{"compound": "ZrCu2Zn", "space_group": "P63/mmc", "method": "r²SCAN", "bulk modulus B0 [GPa]": 135}
{"compound": "TiNb2Si2", "space_group": "#127", "method": "r²SCAN", "bulk modulus B0 [GPa]": 191}
{"compound": "La2ZnGa2", "space_group": "#12", "method": "r²SCAN", "bulk modulus B0 [GPa]": 56}
{"compound": "SrGeN2", "space_group": "#122", "method": "r²SCAN", "bulk modulus B0 [GPa]": 121}
{"compound": "NbCoNiB2", "space_group": "I-4m2", "method": "r²SCAN", "bulk modulus B0 [GPa]": 295}
{"compound": "Pb4Zr3TiO12", "space_group": "Cm", "method": "r²SCAN", "bulk modulus B0 [GPa]": 124}
{"compound": "langasite-type Ba3Ga3TaSi2O14", "method": "r²SCAN", "bulk modulus B0 [GPa]": 101}
{"compound": "LiPd2Tl", "space_group": "#139", "method": "r²SCAN", "bulk modulus B0 [GPa]": 106}
{"compound": "YZrO3", "space_group": "#5", "method": "r²SCAN", "bulk modulus B0 [GPa]": 168}
{"compound": "Pr3Si6N11", "space_group": "#100", "method": "r²SCAN", "bulk modulus B0 [GPa]": 163}
{"compound": "C18H21O6P", "space_group": "#1", "method": "r2SCAN+rVV10", "bulk modulus B0 [GPa]": 12}
{"compound": "Y2Pt3Al9", "space_group": "C2/c", "method": "r²SCAN", "bulk modulus B0 [GPa]": 128}
{"compound": "Ba2NiZrS5", "space_group": "#36", "method": "r2SCAN+rVV10", "bulk modulus B0 [GPa]": 50}
{"compound": "Zn2(PO4)F", "space_group": "#15", "method": "r²SCAN", "bulk modulus B0 [GPa]": 134}
{"compound": "Y3IrPtAgIn3", "space_group": "#174", "method": "r²SCAN", "bulk modulus B0 [GPa]": 99}
{"compound": "Ni6AlGe", "space_group": "#123", "method": "r²SCAN", "bulk modulus B0 [GPa]": 210}
{"compound": "Ca2IrIn8", "space_group": "#123", "method": "r²SCAN", "bulk modulus B0 [GPa]": 57}
{"compound": "Mg4Se3S", "space_group": "Pm-3m", "method": "r²SCAN", "bulk modulus B0 [GPa]": 69}
{"compound": "TiVCo2", "space_group": "#123", "method": "r²SCAN", "bulk modulus B0 [GPa]": 185}
{"compound": "Hf3C2", "space_group": "#166", "method": "r²SCAN", "bulk modulus B0 [GPa]": 171}
{"compound": "Zr4NiRu3", "space_group": "#47", "method": "r²SCAN", "bulk modulus B0 [GPa]": 176}
{"compound": "B2 MnNi", "space_group": "Pm-3m", "method": "r²SCAN", "bulk modulus B0 [GPa]": 151}
{"compound": "Ba8Mn8O23", "space_group": "#38", "method": "r2SCAN+U", "bulk modulus B0 [GPa]": 99}
{"compound": "Sr2UO5", "space_group": "P21/c", "method": "r²SCAN", "bulk modulus B0 [GPa]": 96}